Computed values

ZnHgAs2P2 (P2221, No. 17), SL with (m, n) = (2, 2)
functional: GGA-PBEsol
energy of formation: 0.00 eV per atom

MgSnSbAs (Cc, No. 9)
functional: MS-B86bl
mean electron mass: 0.07 electron masses

FeNi2W (P4/mmm, No. 123)
functional: GGA-PBEsol
energy of formation: -0.06 eV per atom

Na2SrCaSb2 (P-4m2, No. 115), SL with (m, n) = (1, 1)
functional: HSE
density: 3.276 g/cm³
mean distance to the nearest neighbour: 3.237 Å
lattice constant a: 5.309 Å
lattice constant c: 7.501 Å
mean distance from Ca to its 4 nearest neighbours: 3.209 Å
mean distance from Sr to its 4 nearest neighbours: 3.293 Å

CoPdMn2 (R-3m)
functional: HSE
net moment: 2.67 μB per atom

CrMoP2 (P-3m1, No. 164), SL with (m, n) = (1, 1)
functional: r²SCAN
density of states within about 0.4 eV of the Fermi level: 0.504 states/eV per atom

Nb6TlIn (Pm-3, No. 200), SL with (m, n) = (1, 1)
functional: SevenNet-0 (machine-learned potential)
shear modulus (Hill average): 36.61 GPa
Young's modulus (Hill average): 101.8 GPa
highest zone-centre vibration of the computed cell: 173.1 cm⁻¹
Poisson's ratio (Hill average): 0.391
longitudinal speed of sound in a polycrystal: 4.635 km/s
transverse speed of sound in a polycrystal: 1.962 km/s

Zr2WSi2 (P4/mbm, No. 127)
functional: DFT-LDA
density of states within about 0.4 eV of the Fermi level: 0.392 states/eV per atom